First-principles data

| crystal | symmetry | system | theory | result |
|---|---|---|---|---|
| Zn3NiZr2 | - | (10-10)-oriented film, about 9 Å thick (on the ordered crystal's own axes), with Hg for the outermost Zn | PBEsol | nearest-neighbor distance averaged over all atoms 2.649 Å; distance between the outermost atomic planes 8.048 Å; distance from a substituted site to the nearest host atom in the film 2.779 Å |
| In3NiPd | P-3m1 | (11-20)-oriented surface, 8.9 Å film | HISS | theoretical energy gap 0.00 eV |